Calculated properties

CsRbTeF4Br2 (I-4m2, tetragonal) was studied in PBEsol, where its ΔE_f equals -2.1 eV/atom. Lu2OSeF2 (R-3m) was studied in r²SCAN, where its ΔE_f equals -3.6 eV/atom.